Computed values

r2SCAN run on flat, uncovered (100) face of RuSi in the CsCl structure, ending in a layer of Si atoms, 1×1 lateral periodicity (remark: not checked against measurements) finished: interband reflection probability of electrons = 0.06